DFT results

When inward diffusion of B at the stepped Rh(211) surface (1.4 B atoms/nm², from its most stable site up to 2.15 Å deep to that 2.15 to 4.3 Å deep) is calculated with RPBE + harmonic transition-state theory on rescaled rev-vdW-DF2 geometries and vibrations (remark: not checked against measurements), the common logarithm of the first-order rate constant (s⁻¹) at 200 °C is -9.6, the common logarithm of the first-order rate constant (s⁻¹) at 300 °C is -5.6 and the common logarithm of the first-order rate constant (s⁻¹) at 400 °C is -2.8.
We ran PBEsol ΔSCF on HSE06 geometries on an O atom (bonded to 2 Ge at 1.75 to 1.76 Å with an angle of 121°; 2.1 Å from the defect's centre; 0.7 Å into the amorphous GeO2 from the interface) at a Ge dangling bond (backed by two O and one Ge) with added F (charge 0; 1.7 Å into the amorphous GeO2 from the interface) in a stack of Ge(001) with an overlayer of GeO2 (model 2) (remark: atoms' shifts narrowly missed their lab check; one small model of the interface) and found that its XPS binding-energy shift of O 1s from the same atom's defect-free value is 0.12 eV, its ΔEB^initial(O 1s) vs. the same atom without the defect is 0.13 eV and its O 1s ΔBE, final-state part (with defect minus without, same atom) is -0.01 eV.
We ran PBEsol (partly with r2SCAN force constants) + T-matrix on substitutional oxygen (O_Ge) in Ge (-1 charge state, spin 1/2, O relaxed to an interstitial-like position next to its vacated site) (remark: not checked against measurements; leaves out scattering by the defect's spin or reorientation; from a small supercell, whose images affect the defect strongly; the host's gap nearly or wholly closes in this functional; rough, as an atom is too loosely held to be harmonic; the force constants are rough; sensitive to a small gap between the defect's levels) and found that its lowest resonant phonon-scattering frequency, sharp or broad, from the scattering phase shifts is 1.3 THz.
We ran r2SCAN+rVV10 on the band of the rock of CH3 bonded to Si (mixed with the antisymmetric Si-C stretch of CH3 bonded to Si; the 2nd highest in wavenumber of 3 such; 2 modes per cell) at the reacting site after the step SiMe3(NMe2) → SiMe3* + NMe2* on W(110) with O occupying threefold hollows at half-monolayer coverage, (2×1) (simulation cell of 1.1 nm²) (remark: not checked against measurements; the product may have lower forms) and found that its absolute IR intensity A per cell (E-field perpendicular to the surface) is 7.1 km/mol.